transition-state theory on r2SCAN+rVV10 gives the etch step (*Si)SiF3 + HCl(g) → *SiH + SiClF3(g) (HCl breaking the last Si-Si back bond; once the site has reacted with 2 HF) on Si(100) 2×1 with both atoms of every dimer bearing one H (surface unit cell of 1.18 nm²) (remark: this method missed its lab check on barriers; a lower path may exist; other bonds change too) a log10 of the rate of crossing the barrier in s⁻¹ (from the gas at 1 Torr, per free site, 25 °C) of -23.5, a log10 of the rate of crossing the barrier in s⁻¹ (from the gas at 1 Torr, per free site, 250 °C) of -12.3, a log10 of the rate of crossing the barrier in s⁻¹ (from the gas at 1 Torr, per free site, 600 °C) of -6.2, a log10 of the rate constant of crossing the barrier in s⁻¹ (from the adsorbed state, 25 °C) of -17.1 and a log10 of the rate constant of crossing the barrier in s⁻¹ (from the adsorbed state, 250 °C) of -4.9.
transition-state theory on HSE06-D3(BJ)//r2SCAN+rVV10 predicts that the reaction O-SiHMe2* + H → O-SiHMe(CH2)* + H2 (hydrogen abstraction by a radical; following O-H* + SiH2Me2 → O-SiHMe2* + H2; the grafted Si is bonded to one O of the surface) on (101) surface of α-cristobalite SiO₂ with 4.9 Q³ silanols per nm² (1.63 nm² surface cell) (remark: not checked against measurements) has a log10 of the rate of crossing the barrier in s⁻¹ (from the gas at 1 Torr, per free site, 100 °C) of 1.4, a log10 of the rate of crossing the barrier in s⁻¹ (from the gas at 1 Torr, per free site, 200 °C) of 2.3, a log10 of the rate of crossing the barrier in s⁻¹ (from the gas at 1 Torr, per free site, 300 °C) of 2.8 and a log10 of the rate of crossing the barrier in s⁻¹ (from the gas at 1 Torr, per free site, 400 °C) of 3.2.
transition-state theory on r2SCAN+rVV10 predicts that the reaction PH3(g) → PH2* + H* (dissociative adsorption) at the two atoms of one dimer (bare Si and bare Si) on clean Si₀.₅Ge₀.₅(001)-(2×1) (surface cell area 2.46 nm²) (remark: this method missed its lab check on barriers; one random arrangement of the alloy) has a log10 of the rate of crossing the barrier in s⁻¹ (from the gas at 1 Torr, per free site, 800 °C) of 4.6, a log10 of the rate of crossing the barrier in s⁻¹ (from the gas at 1 Torr, per free site, 1000 °C) of 4.4, a log10 of the rate constant of crossing the barrier in s⁻¹ (from the adsorbed state, 400 °C) of 6.7, a log10 of the rate constant of crossing the barrier in s⁻¹ (from the adsorbed state, 600 °C) of 8.0, a log10 of the rate constant of crossing the barrier in s⁻¹ (from the adsorbed state, 800 °C) of 8.9 and a log10 of the rate constant of crossing the barrier in s⁻¹ (from the adsorbed state, 1000 °C) of 9.4.